Simulation summary

compound; case; theory; remark; result
clean AlN(10-10); "Al atom (in C4H10Al; bonded to 2 C, and to 2 N of the surface) of reacted AlEt3 (split into C4H10Al (on Al and N) and C2H5 (on Al)), adsorbate coverage of 1.08 per nm²"; r²SCAN ΔSCF on r²SCAN+rVV10 geometries; "its lab check passed, but had no case like this; other products may be lower"; "core-level Al 2p3/2 binding-energy shift (relative to the substrate's own line) 0.93 eV; initial-state part of the Al 2p3/2 shift (relative to the substrate's own line) 0.87 eV; final-state (screening) part of the Al 2p3/2 shift (relative to the substrate's own line) 0.06 eV"
clean a-Al2O3 slab; "surface Al atom (bonded to 5 O; 2.4 Å below the adsorbate-free surface's top heavy atom) beside intact adsorbed ZnEt2, adsorbate coverage of 0.90 per nm²"; HSE06 ΔSCF on r²SCAN+rVV10 geometries; "its lab check passed, but had no case like this; one small patch, and a learned potential made the glass; at best metastable, as a reacted form is lower; a bond of the surface opens"; core-level Al 2p3/2 binding-energy shift (relative to the substrate's own line) 0.52 eV